Q: What does r2SCAN give for the Σ83 (992)[1-10] symmetric tilt grain boundary in bcc W?
A: The shortest W–W interatomic distance is 2.47 angstrom.

Q: What does r2SCAN give for W at the Σ3 (112)[1-10] twin (coherent, symmetric tilt) in bcc Mo (substituting for Mo, 8.22 solute atoms per nm²) (remark: the solute's site lies off the boundary plane)?
A: The shortest W–W interatomic distance is 2.73 angstrom, the minimum W-Mo distance is 2.77 angstrom, the net Bader charge of the W solute atom is -0.15 e and the grain boundary expansion relative to the clean boundary, measured along the boundary normal is 0.01 angstrom.